Calculated properties

Mo$_4$NbW (space group Cmmm) | r2SCAN | real part of the dielectric constant at a wavelength of 633 nm -1.4 | dielectric loss factor ε″ at 633 nm wavelength 28